Ru(0001) (clean surface), surface Ru atom (bonded to H and 9 Ru; level with the adsorbate-free surface's top heavy atom) beside intact adsorbed 2,2,6,6-tetramethyl-3,5-heptanedione (enol), adsorbed at a surface density of 0.63 × 10¹⁴ per cm² by PBEsol ΔSCF on r2SCAN+rVV10 geometries (remark: its lab check passed, but had no case like this) -> Ru 3d5/2 core-level binding energy (CLBE, Fermi-level reference, aligned to one measured peak) 279.66 eV, XPS chemical shift of Ru 3d5/2 from the substrate component -0.33 eV